First-principles data

Compound, Space group, Functional, Result
RbFeZrS3, Cmcm, HSE06, calculated electronic band gap 0.0 eV
monoclinic Tl3Ho2TmSe6, "C2/m, #12", r2SCAN+rVV10, Se 4p-band center vs. VBM (occupied states) -2.78 eV
C18H14ClNO2, P21, r2SCAN+rVV10, "density of states effective mass for electrons 13 mₑ; N_C (300 K) 1.2e+21 per cm³; energy difference between the first and second conduction bands 0.00 eV; hole effective mass m_p* 8.6 mₑ; m*_DOS,h 9.5 mₑ; N_v at room temperature 7.4e+20 per cm³"
CeMgGa, P-62m, r²SCAN, Ce 5d partial density of states at the Fermi level per eV per Ce atom 0.17; Ce 4f partial density of states at the Fermi level per eV per Ce atom 0.11; Ga 4s partial density of states at the Fermi level per eV per Ga atom 0.001; Ga 4p partial density of states at the Fermi level per eV per Ga atom 0.12
monoclinic BaPtBi, "C2/m, #12", r2SCAN+rVV10, cell volume per atom 31 Å³ per atom
Na3Ni3AsO8, P-1, HSE06, calculated electronic band gap 1.6 eV
monoclinic CsRbVS3, "C2/m, #12", r2SCAN+rVV10, cell volume per atom 31 Å³ per atom
monoclinic Pr2CoTiO6, "P21/c, #14", r2SCAN+U, m_h* (9° from c*) 3.3 mₑ; m_h* along b 7.7 mₑ; hole effective mass m_h* at 9° from [100] 12 mₑ
Sr3Ga2(SeO3)6, R-3c, r²SCAN, G 28.9 GPa; Young modulus 74.1 GPa; ν 0.28; calculated density 4.46 g/cm^3; bulk modulus 54.0 GPa; universal anisotropy index A^U 0.82
orthorhombic ZrTi2Mn, "Immm, #71", r²SCAN, magnetic moment 0.0 Bohr magnetons per atom
LiBaHoTe3, Cmcm, r2SCAN+rVV10, absolute value of eQV_zz/h at the barium nucleus 12.3 MHz; highest NQR transition frequency for Ba 6.24 MHz
monoclinic EuCO2Cl, "C2/m, #12", HSE06, calculated electronic band gap 1.1 eV